## freestanding (112)-oriented tetragonal HfO2 (P42/nmc) thin film with a thickness of 8 cation layers, 1 O removed from each face of the 36 Å² slab cell with 2 Cl added for each one, indexed using cell edges of 3.6, 3.6 and 5.2 Å
one-shot HSE06 on r2SCAN+rVV10 orbitals and geometries results
remark: not checked against measurements
E(parent bulk) − E(monoclinic P21/c bulk): 155.5 meV per cation

## freestanding (100)-oriented tetragonal ZrO2 (P42/nmc) thin film with a thickness of 8 cation layers, indices based on a 3.6 × 3.6 × 5.2 Å unit cell, bare surfaces
r2SCAN+rVV10 results
remark: not checked against measurements
E(parent bulk) − E(monoclinic P21/c bulk): 60.9 meV per cation